Computed values

With r2SCAN on r2SCAN+rVV10 geometries, we obtain for a free-standing (100) film of 6 cation layers cut from non-polar orthorhombic (Pbcn) ZrO2 (indexed on a 5.0 × 5.6 × 5.2 Å cell, bare) (remark: not checked against measurements) an E(parent bulk) − E(monoclinic P21/c bulk) of 125.9 meV per cation.